Calculated properties

* Cd3Cr2O6 in C2/m: r2SCAN+U E_form -1.75 eV per atom
* cubic cesium germanium bromide: r2SCAN+rVV10 D_calc 4.46 g cm⁻³, energy above the convex hull of competing phases 10 meV atom⁻¹, atomization energy per atom 3.09 eV per atom
* cesium silver vanadium chloride (Cs2AgVCl6) in P-3m1, no. 164: r2SCAN+rVV10 E_form -1.82 eV per atom
* SrB2O3F2 in P31m, no. 157: evGW0 theoretical bandgap energy 11.18 eV
* Ni7O8 in Fm-3m, transition: Néel: r2SCAN+U fit to orders, mean field mean-field Néel temperature T_N from energy mapping 426 K
* AgK2IO6 in Cmmm, no. 65: r²SCAN E_form -0.76 eV per atom
* cesium nickel bromide (Cs2NiBr6) in Fm-3m, no. 225: HSE06 theoretical bandgap energy 1.08 eV
* barium iron telluride (BaFe2Te3) in Amm2, no. 38: r2SCAN+rVV10 theoretical min. direct gap 0.67 eV
* gadolinium zinc bromide (GdZnBr5) in I-4, no. 82: r²SCAN volume per atom 31.9 Å^3/atom
* Ge2Sb2Te5 in P3m1, gap: HSE06, wavelength: 589, thickness: 500: an independent-particle absorption spectrum (r2SCAN, shifted to HSE06's gap) theoretical energy of the absorption threshold above the fundamental gap 0.01 eV, variation of the optical absorption onset with polarisation 0.03 eV, α(589 nm) 98.43 per μm, theoretical maximum solar cell efficiency for a film 500 nm thick 10.3 %, RI at 589 nm 5.12, birefringence at 589 nm 1.856; vs expt.: Ge2Sb2Te5 (amorphous): refractive index = 4.1 (film, at 650 nm)
* Ag2TeSe3 in P63cm: r2SCAN+rVV10 net magnetic moment μ 0.00 Bohr magnetons per atom
* scandium cobalt hydride (ScCoH6) in F-43m, no. 216: r²SCAN theoretical bandgap energy 2.36 eV
* manganese nickel phosphide (MnNiP) in P-62m, no. 189: LDA E_form -0.50 eV per atom
* AgBiTe2 (silver bismuth telluride) in P3m1, no. 156: rev-vdW-DF2 E_form -0.12 eV per atom
* barium zinc silicide (BaZnSi) in P6_3/mmc, no. 194: r2SCAN+rVV10 theoretical bandgap energy 0.00 eV
* copper iron titanium oxide (CuFe2TiO6) in P1, no. 1: r2SCAN+U max. atomic moment 3.92 μB, saturation magnetic polarisation Js 1.02 T, energetic preference for ferromagnetism over the lowest-lying alternative ordering 3.4 meV per magnetic atom
* Mn4NaHO4 in I-4, no. 82: HSE06 theoretical bandgap energy 3.41 eV
* tantalum nickel phosphide (TaNiP) in Pnma, no. 62: PBE E_form -0.77 eV per atom
* SrHgSbH in P3m1: HSE06 theoretical bandgap energy 0.80 eV
* bismuth rhodium telluride (BiRhTe3) in Pnma, no. 62: PBE volume per atom 29.1 Å^3/atom
* rutile molybdenum dioxide in P4_2/mnm, no. 136: r2SCAN+U+rVV10 E_form -2.07 eV per atom; vs expt.: formation enthalpy = -130 kcal/mol (tetragonal, TiO2 type, 298 K)
* cobalt vanadium oxide (Co2V3O10) in C2/m, no. 12: r²SCAN D_calc 5.25 g cm⁻³, atomization energy per atom 5.49 eV per atom
* VIr3 in Pm-3m: PBE E_form -0.49 eV per atom
* GdGaF6 in R-3: r2SCAN+rVV10 theoretical bandgap energy 6.35 eV
* cesium copper zirconium sulfide (Cs3CuZrS4) in P2_1, no. 4: r²SCAN volume per atom 34.0 Å^3/atom
* sodium technetium chloride (Na2TcCl6) in R-3, no. 148: r2SCAN+rVV10 max. atomic moment 2.08 μB, saturation magnetic polarisation Js 0.00 T, energetic preference for ferromagnetism over the lowest-lying alternative ordering -5.5 meV per magnetic atom
* LiCaAgC4 in C2: r²SCAN volume per atom 16.6 Å^3/atom
* magnesium zirconium sulfide (MgZrS2) in P6_3/mmc, no. 194, no spin: r²SCAN E_form -1.69 eV per atom
* intermetallic Ac3Pd4Bi in Pmmm, no. 47: r²SCAN D_calc 10.20 g cm⁻³, atomization energy per atom 4.56 eV per atom, density of states at the Fermi level 0.487 per eV per atom
* rubidium cobalt oxide (RbCoO2) in P4_12_12, no. 92: r2SCAN+U net magnetic moment μ 0.00 Bohr magnetons per atom
* intermetallic HfBeGa in P6_3/mmc, no. 194: r²SCAN bulk modulus K 136 GPa
* bismuth mercury iodide (BiHg3I3) in P31m, no. 157: HSE06 theoretical min. direct gap 2.14 eV